Calculated properties

At the PBE0-D3(BJ)//ωB97X-D3(BJ) level, gaseous MoO2FCl (name: chlorofluorodioxomolybdenum) (remark: not checked against measurements) shows a vertical ionization potential of 12.04 eV, an IE_ad of 11.70 eV, an electron affinity (vertical) of 1.55 eV, an electron affinity (adiabatic) of 2.32 eV and a VDE (anion) of 2.98 eV.